Computed values

## a-InGaZnO₄ (cooling rate 270 K/ps), 13 O atoms (those within 4 Å of the defect) at an O vacancy holding one H (charge +1; as H on metal; the missing O was bonded to 2 In and 1 Ga; nearest metals Ga at 1.9 Å, In at 2.3 Å, In at 2.6 Å, Zn at 2.8 Å and In at 3.1 Å)
r²SCAN results
remark: not checked against measurements; a learned potential made the glass; without the cell's charged background, about 0.2 eV higher per unit of positive charge
average initial-state O 1s core-level binding energy shift relative to the same atoms in the defect-free structure: 0.25 eV